Computed values

Q: What does PET-OMAD-S (machine-learned potential) give for ScIn$_{3}$Ga$_{2}$N$_{6}$ (Cm)?
A: The shear modulus (Hill average) is 57.28 GPa, the Young's modulus (Hill average) is 151.8 GPa and the highest zone-centre vibration of the computed cell is 629.8 cm⁻¹.

Task: estimate the PET-OMat-S (machine-learned potential) result for TiV$_{3}$Al$_{2}$C$_{2}$ (P3m1).
Answer: shear modulus (Hill average) 117.3 GPa, Young's modulus (Hill average) 279.9 GPa, elastic constant C11 301.0 GPa, elastic constant C12 68.85 GPa, elastic constant C13 84.69 GPa and elastic constant C33 288.2 GPa

Q: What does r²SCAN give for rocksalt PbTe?
A: The shear modulus (Hill average) is 26.57 GPa, the Young's modulus (Hill average) is 66.22 GPa, the elastic constant C11 is 117.1 GPa, the elastic constant C12 is 6.63 GPa, the elastic constant C44 is 15.49 GPa and the Poisson's ratio (Hill average) is 0.246.
Experiment gives PbTe (Fm-3m) a shear modulus of 21.1 GPa (300 K, from measured sound speeds, ultrasonic pulse-echo), a Young's modulus of 54.1 GPa (300 K, ultrasonic pulse-echo), a C11 of 107.95 GPa (altaite, 298 K), a C12 of 7.64 GPa (altaite, 298 K), a C44 of 13 GPa (altaite, 298 K) and a Poisson's ratio of 0.28 (300 K, from measured sound speeds, ultrasonic pulse-echo).

Q: What does MACE-MPA-0 (machine-learned potential) give for CoRh$_{3}$Ag$_{2}$Cu$_{2}$ (P1)?
A: The shear modulus (Hill average) is 51.54 GPa, the Young's modulus (Hill average) is 138.3 GPa, the highest zone-centre vibration of the computed cell is 220.6 cm⁻¹, the energy of mixing from Co2AgCu and Rh2AgCu in the Cm structure is -12.57 meV/atom, the Poisson's ratio (Hill average) is 0.342 and the longitudinal speed of sound in a polycrystal is 4.565 km/s.

Q: What does SevenNet-0 (machine-learned potential) give for Ti2CuAl3 (Cm)?
A: The shear modulus (Hill average) is 26.69 GPa, the Young's modulus (Hill average) is 74.07 GPa, the Poisson's ratio (Hill average) is 0.388, the longitudinal speed of sound in a polycrystal is 5.781 km/s, the transverse speed of sound in a polycrystal is 2.477 km/s and the elastic Debye temperature is 335.8 K.

Q: What does PBEsol give for Mg$_{3}$Zn$_{2}$O$_{5}$ (R$\bar{3}$m)?
A: The shear modulus (Hill average) is 94.67 GPa, the Young's modulus (Hill average) is 239.2 GPa, the elastic constant C11 is 311.6 GPa and the elastic constant C12 is 100.4 GPa.

Task: estimate the PBE result for Ga$_{4}$AlAs$_{4}$Sb (Imm2).
Answer: shear modulus (Hill average) 37.28 GPa and Young's modulus (Hill average) 92.12 GPa

Q: What does PBEsol give for Li$_{2}$CdSiO$_{4}$ (Pmn2$_{1}$)?
A: The shear modulus (Hill average) is 40.15 GPa, the Young's modulus (Hill average) is 104.3 GPa and the highest zone-centre vibration of the computed cell is 906.5 cm⁻¹.